Calculated properties

r2SCAN molecular dynamics gives the recoil ejection of AlCl from the surface of α-Al2O3(0001), clean to start with, with oxygen replaced by 2 chlorine atoms at 2.9 per nm² (kick along the outward normal to the group fragment of 1 Al and 1 Cl as a whole with ligands that it shared with its neighbours, which has 3 Al-O and 1 Cl-Al bonds to the surface and whose Al lies 2.31 Å below the highest atom, 1.37 nm² cell at 0 K) (remark: not checked against measurements) an outward kinetic energy left to the fragment of 1 Al and 1 Cl once it has escaped (estimated after a recoil of 23.86 eV) of 6.78 eV and an outward kinetic energy left to the fragment of 1 Al and 1 Cl once it has escaped (estimated after a recoil of 26.68 eV) of 10.64 eV.